DFT results

formula & functional & electron barrier from the lower sheet into the upper [eV] \\
\hline
HfSeS/GeSe heterobilayer & r²SCAN+rVV10 with HSE06 band edges & -1.406 \\
WSSe/WSe2 heterobilayer & r²SCAN+rVV10 with HSE06 band edges & 0.194 \\